Calculated properties

The neutral V_Cd defect in Cd₃K₂Te₄ (#62) (Cd-rich regime) was studied in r2SCAN+rVV10, where its E_f equals 2.08 eV.

Within r2SCAN+rVV10, BiIn₃ (#221) is found to have a density ρ of 8.30 g/cm^3, a decomposition energy (negative if stable) of 61 meV/atom, an E_coh per atom of 2.58 eV per atom and a density of states at the Fermi level of 0.48 per eV per atom.

IrB₆O₁₂ (#148) was studied in r2SCAN+rVV10, where its formation energy equals -2.06 eV per atom.

Within r2SCAN, Mg₃₅NdB₇₂ (#191) is found to have a density ρ of 2.82 g/cm^3 and a density of states at the Fermi level of 0.228 per eV per atom.

Within r2SCAN, the (001) surface of KTaP2 (I-42d) is found to have a surface energy of 0.80 J/m2.

Within r2SCAN, the (010) face of ZrSc₂Ge₃ (#63) is found to have a surface energy of 1.24 J/m2.

Within r2SCAN, the (101) face of NiVSi (#62) is found to have an E_vac − E_F of 4.16 eV.

AgTeO₃ (#14) was studied in r2SCAN, where its shear elastic modulus equals 24 GPa and its elastic modulus equals 63 GPa.

Within RPBE, the (0001) surface of WC-type MoN (P-6m2) (slab: large) is found to have a ΔE_H (RPBE) of -0.51 eV, a ΔE_N (RPBE) of -0.99 eV and a RPBE adsorption energy difference E_ads(H) − E_ads(N) of 0.49 eV.

Mo₆ScMg₂BiO₂₄ (#4) was studied in r2SCAN, where its shear elastic modulus equals 22 GPa and its elastic modulus equals 48 GPa.

The (100) face of W₂Ta₂Sc₃CsO₁₆ (#13) was studied in HSE06, as a correction to r2SCAN, where its HSE06 E_vac − E_VBM at the most stable surface equals 4.19 eV and its HSE06 electron affinity equals -0.76 eV.

Ba₃H₅I (#63) was studied in r2SCAN, where its bulk modulus equals 29 GPa.